Calculated properties

PBE+D3(BJ) predicts that rhombohedral MgGePAs in R3m, No. 160 has a density of states within about 0.2 eV of the Fermi level of 0.341 states/eV per atom.
SCAN gives rhombohedral NaAg4Sb2 (sodium silver antimonide) in R-3m, No. 166 (+3% axial strain in the [1-100] direction) a density of states within about 0.2 eV of the Fermi level of 0.273 states/eV per atom.
BLYP gives monoclinic Co2Pt2PdNi intermetallic in C2/m, No. 12 (+1% biaxial strain parallel to (001)) a density of states within about 0.2 eV of the Fermi level of 1.115 states/eV per atom, a spin polarisation near the Fermi level of -63.64 % and a largest spin moment on one atom of 1.908 μB.
r2SCAN+rVV10 gives rhombohedral PdCo3GeSi3 in R3, No. 146 (+2% biaxial strain parallel to (0001)) a density of states within about 0.2 eV of the Fermi level of 0.410 states/eV per atom, an energy relative to the unstrained cell of 9.531 meV/atom and a mean in-plane stress, positive in tension of 6.316 GPa.